{"formula": "AgHgZn", "sg": "I4mm", "xc": "r2SCAN+rVV10", "theoretical density [g cm⁻³]": 11.86, "energy above the convex hull of competing phases [meV/atom]": 88, "cohesive energy [eV per atom]": 1.81, "density of states at the Fermi energy [per eV per atom]": 0.22}
{"formula": "SrPtO2", "sg": "Pmmm", "xc": "DFT (r2SCAN)", "theoretical density [g cm⁻³]": 9.12, "energy above the convex hull of competing phases [meV/atom]": 189, "cohesive energy [eV per atom]": 4.98}
{"formula": "Cs2Ba2SbP", "sg": "Cmm2", "xc": "r2SCAN+rVV10", "theoretical density [g cm⁻³]": 4.12, "energy above the convex hull of competing phases [meV/atom]": 61, "cohesive energy [eV per atom]": 2.97}
{"formula": "BaGa4", "sg": "I4/mmm", "xc": "optB86b-vdW", "theoretical density [g cm⁻³]": 6.15, "energy above the convex hull of competing phases [meV/atom]": -129, "density of states at the Fermi energy [per eV per atom]": 0.27}